cubic NZr [#225], stretched along [111], otherwise unconstrained; r2SCAN meta-GGA (remark: past the first instability in r2SCAN); distance between the Zr-N neighbours that the load stretches most (at 35% tensile strain): 2.532 Å; distance between the Zr-N neighbours that the load stretches most (at 37.5% tensile strain): 2.556 Å; distance between the Zr-N neighbours that the load stretches most (at 40% tensile strain): 2.581 Å; distance between the Zr-N neighbours that the load stretches most (at 42.5% tensile strain): 2.603 Å; distance between the Zr-N neighbours that the load stretches most (at 45% tensile strain): 2.627 Å; distance between the Zr-N neighbours that the load stretches most (at 47.5% tensile strain): 2.648 Å
sublimation Dy2(C7H11O4)6(s) → Dy2(C7H11O4)6(g) (C7H11O4 has SMILES CCOC(=O)C=C([O-])OCC), molecular solid, space group: P-1, formula units per primitive cell: 2; rev-vdW-DF2 (remark: this method missed its lab check on differences between like compounds; a free molecule wasn't fully relaxed; this functional's sublimation energies depend on the pseudopotentials); static sublimation energy (no vibrations): 254.4 kJ/mol; sublimation enthalpy at 298 K (estimated as the static energy minus 2RT): 249.4 kJ/mol; energy to separate the crystal into unrelaxed molecules: 285.1 kJ/mol; energy change of a free molecule on relaxing from its shape in the crystal: -30.7 kJ/mol
monoclinic GaInO4Zn [#10], point defect Au_Ga, Ga and Zn ordered in rows, charge -1, spin 1/2, about Cs symmetry, nucleus: Ga with 5 O at 1.91 to 1.97 Å, 3.12 Å from the atom with the most spin; DD-PBE0 on HSE06 geometries; quadrupole coupling eQVzz/h of ⁶⁹Ga: -15.1 MHz; net spin on the atom (in its Voronoi cell): -0.001 electrons
vacuum-separated Hf0.5Zr0.5O2 (011) slab containing 12 cation planes and constructed from the antipolar orthorhombic structure (space group Pbca), hkl relative to a 10.0 Å × 5.2 Å × 5.1 Å cell, alternating Hf and Zr cation planes, unpassivated; r2SCAN+rVV10 (remark: not checked against measurements); mean cation Bader charge in cation layer 1 (counted from the face with the higher vacuum level): 2.58 e; mean cation Bader charge in cation layer 2 (counted from the face with the higher vacuum level): 2.64 e; mean cation Bader charge in cation layer 3 (counted from the face with the higher vacuum level): 2.67 e; mean cation Bader charge in cation layer 4 (counted from the face with the higher vacuum level): 2.67 e; mean cation Bader charge in cation layer 5 (counted from the face with the higher vacuum level): 2.67 e; mean cation Bader charge in cation layer 6 (counted from the face with the higher vacuum level): 2.67 e
clean GaN(10-10) surface, ordered monolayer of the carboxylic acid C13H26O2 (R-COOH → RCOO* + H*, R = dodecyl, H* on a surface anion), molecular coverage 4.06 nm⁻², 2 per periodic cell; rev-vdW-DF2 (remark: this kind of calculation missed its lab check; such changes were mostly too negative); change in work function on coating (the step in the vacuum level, with no band bending): -0.93 eV
tetragonal (P42/nmc) Hf0.5Zr0.5O2 with Al on 6.25% of the cation sites and Ta on 6.25% of the cation sites, clamped to the polar phase's (001) plane at 0% biaxial strain, in its own lowest orientation, one quasi-random Hf14Zr14Al2Ta2O64 cell; r2SCAN+rVV10 (remark: the tetragonal cell is distorted, and is tetragonal only on average); mean Bader charge of Al: 2.59 e; mean Bader charge of Hf: 2.73 e; mean Bader charge of Zr: 2.69 e; mean Bader charge of Ta: 3.04 e; mean Bader charge of O: -1.36 e
an O vacancy with added 2 H near the interface of SiO2 on Si(001) (model 3), 5.6 Å into the amorphous SiO2 from interface 1; HSE06 hybrid DFT (remark: one site in one model); net spin moment (charge state 0): 0.00 μB
antiparallel bilayer of H-WTe2 on PtS2 in AbC AcA stacking, site order bottom to top, uppercase = anion, coherently strained layers; rev-vdW-DF2 (remark: not checked against measurements); valence band maximum relative to the vacuum above: -4.921 eV; conduction band minimum relative to the vacuum above: -4.247 eV
gas-phase reaction of Ir(acac)(CO)2 with SiCl4 to give IrCl(CO)2 and SiCl3OC(CH3)(CHC(CH3)(O)) by ligand exchange, acac: acetylacetonate; ωB97X-D3(BJ); reaction entropy at 298 K and 1 bar: 33.7 J/(mol K)
CH3OH(ads) → CH3O(ads) + H(ads) on Ir(211) at a F precoverage of 12.8 nm⁻², supercell area of 1.09 nm²; harmonic transition-state theory on rev-vdW-DF2 (remark: this method missed its lab check on clean surfaces' barriers; the barrier may be far too high, as the path may not begin at the reactant's lowest pose); log10 of the forward rate constant in s⁻¹ (200 °C): -5.0; log10 of the forward rate constant in s⁻¹ (300 °C): -1.9; log10 of the forward rate constant in s⁻¹ (400 °C): 0.3
unsupported 4-cation-layer slab model of the rutile (P42/mnm) GeO2 (110) surface, each face: 1 O sites substituted by 2 F per site, 2×1 cell, 36 Å²; r2SCAN+rVV10 (remark: not checked against measurements); effective coordination number in cation layer 1 (counted from the surface, mean of both faces): 5.6; effective coordination number in cation layer 2 (counted from the surface, mean of both faces): 6.0
amorphous In-Ga oxide (In:Ga = 1:2), O atom (neighbours Ga at 2.05 Å (which has 5 O), In at 2.13 Å (4 O), Ga at 2.14 Å (6 O), In at 2.17 Å (6 O)), defect-free, quenched sample 1, 1 eV broadening, energy scale calibrated to ZnO's measured peak; LAK with a full core hole on r2SCAN geometries (remark: such values missed their lab check; a learned potential made the glass); onset of the O K-edge absorption (where the cross-section reaches 0.25 Mb): 531.69 eV; centroid of the O K-edge absorption (over 528 to 548 eV): 538.43 eV; peak energy of the O K-edge absorption (1st of 2 peaks): 533.8 eV; peak energy of the O K-edge absorption (2nd of 2 peaks): 538.8 eV
amorphous InGaO_x (In/Ga = 2/1), Ga atom (bonded to 4 O at 1.88 to 1.93 Å), defect-free, melt-quenched sample 8; HSE06 on r2SCAN geometries (remark: such values missed their lab check; a learned potential made the glass); quadrupole coupling C_Q of ⁷¹Ga: -18.0 MHz
Cs single atom + V_S(top) in free-standing 1T-HfS2 monolayer; rev-vdW-DF2 on r2SCAN+rVV10 geometries (remark: the same calculation in r2SCAN+rVV10 missed its lab check; may not be converged); energy relative to the free atom (at the transition state for passing through): 3.11 eV; energy relative to an adatom on the pristine sheet (at the transition state for passing through): 5.95 eV
CoH(PF3)4 on Co/Si-terminated CoSi(100) with 6.4 preadsorbed Cl atoms/nm², supercell area of 1.56 nm²; rev-vdW-DF2 (remark: this method missed its lab check on clean surfaces); adsorption energy (negative if bound): -0.50 eV; change in adsorption energy from the clean surface (positive if weaker): 0.21 eV
N dangling bond (backed by two Si and one Ga) near the interface of Si3N4 on the polar faces of Al0.25Ga0.75N, amorphous Si3N4 on Al0.25Ga0.75N(0001) (metal polarity), interface 1, 1.3 Å into the Si3N4; HSE06 hybrid DFT (remark: one site in one model; the carrier is trapped on other atoms nearby); net spin moment (charge state 0): 1 μB; length of the N atom's shortest bond, to Si (charge state 0): 1.742 Å; intrinsic atomic orbital (IAO) charge of the N atom (charge state 0): -1.00 e; largest Hirshfeld spin of one atom, on N (charge state 0): 0.68 μB
alpha-quartz SiO2 [P3221], Al on Si's site next to As on Si's site, net spin 1 μB at charge +1 and 0 μB at charge 0; HSE06 hybrid DFT; mass-weighted displacement ΔQ between the charge states (+1/0): 2.03 amu^½ Å; largest displacement of an atom between the charge states (+1/0): 0.17 Å
HF-containing peracetic acid (aq) oxidation of the Ge-Si bond of GeH(SiH3)(OH)-SiH3 (SiGe cluster model), 3 additional explicit waters, 1 M preassociated etchant, alternative (not the lowest) path, multistep oxidation; r2SCAN-D4/SMD//B3LYP-D4 (remark: this method missed its lab check; ωB97M-V's barriers for Ge and SiGe are far above those from measured etch rates); Gibbs energy barrier at 25 °C (largest rise from the reactants or any minimum reached first): 63.0 kJ/mol
amorphous GaZnO_x (Ga/Zn = 1/1), Zn atom (bonded to 4 O at 1.95 to 2.05 Å) (the higher in coupling of 2 such), defect-free, melt-quenched sample 5; r2SCAN meta-GGA (remark: such values missed their lab check; a learned potential made the glass); quadrupole coupling C_Q of ⁶⁷Zn: 14.7 MHz; field-gradient asymmetry η: 0.79
free-standing (101) slab of polar orthorhombic (Pca21) HfO2 with 4 cation layers, polar direction c, 36 Å² surface cell with 1 F⁻ attached to the positive face and 1 O exchanged for F on the negative face; r2SCAN+rVV10 (remark: not checked against measurements; the bare film is only metastable); energy change from the bare film (per pair of charges put on the faces, taking up HF and giving off H2O, negative if favorable): -3.776 eV; change in ionisation energy from the bare film (from the bulk band edge, mean of both faces): 1.14 eV
amorphous InGaO_x (In/Ga = 1/1), O atom (bonded to 2 In and 1 Ga; 3.30 Å from the defect) at interstitial H (charge +1; as a hydroxyl; nearest metals Ga at 2.5 Å, In at 2.7 Å, In at 2.7 Å, Ga at 2.8 Å and In at 3.1 Å); HSE06 on r2SCAN geometries (remark: such values missed their lab check; a learned potential made the glass); quadrupole coupling C_Q of ¹⁷O: 5.52 MHz
layered hexagonal GaN co-doped with 8.33 cat% Zn and 8.33 cat% Ti, held flat, in-plane lattice fixed to that of wurtzite (0001) at 0% biaxial strain, one Ga40Zn4Ti4N48 special quasirandom structure; DFT (PBEsol) (remark: not checked against measurements); lattice constant a: 3.199 Å; lattice constant c: 4.970 Å
beta-Si3N4 [P63/m], Hf on Si's site next to interstitial O, in its lowest form at each charge; DD-r2SCAN (remark: not checked against measurements); lowest principal value of the elastic dipole (positive if it expands the crystal) (charge 0): 17.4 eV; middle principal value of the elastic dipole (positive if it expands the crystal) (charge 0): 23.4 eV; highest principal value of the elastic dipole (positive if it expands the crystal) (charge 0): 30.6 eV
fluorinated α-Al2O3(0001), with 15.3 bridging F per nm², then modified (O replaced by 2 F: 2.2 per nm²), recoil ejection of AlF from the surface, 1.37 nm² cell, 0 K, initial velocity along the outward normal given to the whole AlF unit, which is anchored by 4 Al-F bonds and whose Al sits 1.34 Å below the top atom; PBEsol on r2SCAN geometries (remark: not checked against measurements); frozen-atom removal energy (to take neutral AlF far away with every atom frozen): 12.64 eV
HfF4(100) plus one HfF4 unit, reaction HfI* + F* + SiI4(g) → HfI2* + SiFI3(g) at the added Hf atom (originally bonded to 6 F), 1.52 nm² supercell; r2SCAN+rVV10 (remark: not checked against measurements); reaction energy of the ligand's uptake: -0.17 eV
reaction WH2Cp2(g) + 4/3 (CH3)2NNH2(g) → W(s) + 2 cyclo[CH2CH2CH2CHCH](g) + 4/3 CH3NCH2(g) + 2/3 N2(g); rev-vdW-DF2 (remark: this method missed its lab check, putting depositions too far uphill); electronic reaction energy: -1.81 eV; reaction free energy with each gas at 1 bar (200 °C): -3.21 eV; reaction free energy with each gas at 1 bar (300 °C): -3.50 eV; reaction free energy with each gas at 1 bar (400 °C): -3.78 eV
elementary step Rh(CH2CHCH2)(CO)2* → Rh(CH2CCH2)(CO)2* + H* on the Rh-precovered (20.2 per nm²) Si-terminated RhSi(011) surface of MnP type, axes b < a < c, supercell area of 1.58 nm²; harmonic transition-state theory on RPBE//rev-vdW-DF2 (remark: an adsorbed state may be short-lived; it may split as it lands; the surface itself rearranges; may be too fast, as any rise to the separated fragments isn't counted); log10 of the forward rate constant in s⁻¹ (200 °C): 5.9; log10 of the forward rate constant in s⁻¹ (300 °C): 7.3; log10 of the forward rate constant in s⁻¹ (400 °C): 8.3
beta-CSi, substitutional vanadium impurity at the C site, defect charge +1, 2S = 2, off-center V (vacancy-interstitial-like geometry), n_def = 1×10²⁰ cm⁻³, phonon-carrier scattering not included; HSE06 (partly with r2SCAN force constants) + T-matrix and Boltzmann transport (remark: the same calculation in r2SCAN missed its lab check on dopants that give free carriers; the defect's scattering is probably a little low; leaves out scattering by the defect's spin or reorientation; may not be converged in the phonon mesh); lattice thermal conductivity at 300 K (free paths limited by boundaries to 20 nm): 25.8 W/(m K); lattice thermal conductivity at 300 K (free paths limited by boundaries to 100 nm): 47.6 W/(m K); lattice thermal conductivity at 300 K (free paths limited by boundaries to 1000 nm): 68.5 W/(m K)
amorphous Si40O70 cell representing SiOₓ at x = 1.75, reaction Si-Si + HCl → Si-Cl + H-Si of one molecule with one Si-Si bond, lowest value found among bonds of this type; r2SCAN on r2SCAN+rVV10 geometries (remark: the same calculation in r2SCAN+rVV10 missed its lab check on reaction energies; the glass is a bond-switching model); reaction energy (from the free gas and the empty glass, negative if favourable): -0.72 eV
Mo substituting for Ti at the coincidence interface of C54 TiSi2(001) with Si-terminated 3C-SiC(111), one solute atom per 0.59 nm², matched at 3:7 surface cells, rotated by 10.7°, SiC strained by 1.6% and 1%, with a the shortest axis and c the longest; DFT (PBEsol) (remark: not checked against measurements; an idealized interface, with no sites tried inside the SiC); segregation energy from a substitutional site in bulk TiSi2 (negative if bound) (most stable site): 0.04 eV
hydroxyl-terminated beta-Ga2O3 (010) surface carrying 5.8 OH/nm² at terminal sites and 5.8 OH/nm² at bridging sites, surface O atom (bonded to H and Ga, and to Zr of the adsorbate; accepting an H bond from O; 0.6 Å below the adsorbate-free surface's top heavy atom) beside the adsorbed product of the step O-H* + Zr(NMe2)4 → O-Zr(NMe2)3* + HNMe2, at a coverage of 0.73/nm²; r2SCAN ΔSCF on r2SCAN+rVV10 geometries (remark: its lab check passed, but had no case like this; the product may have lower forms); core-level O 1s binding energy (from the vacuum level of the adsorbate-free surface, calibrated to one measured line): 536.34 eV; core-level O 1s binding-energy shift (relative to the substrate's own line): 0.60 eV; initial-state part of the O 1s shift (relative to the substrate's own line): 0.00 eV; final-state (screening) part of the O 1s shift (relative to the substrate's own line): 0.60 eV
In-Ga-Zn oxide (amorphous, 5:1:3 metal atomic ratio), O atom (neighbours Zn at 1.97 Å (which has 4 O), In at 2.18 Å (5 O), In at 2.20 Å (6 O), In at 2.25 Å (6 O)), melt-quench model no. 5, without defects, 1 eV smearing, energy calibration from the experimental ZnO peak position; r2SCAN with a full core hole (remark: not checked against measurements; a learned potential made the glass); peak cross-section of the O K-edge absorption (1st of 3 peaks): 0.89 Mb; peak cross-section of the O K-edge absorption (2nd of 3 peaks): 0.88 Mb; peak cross-section of the O K-edge absorption (3rd of 3 peaks): 0.89 Mb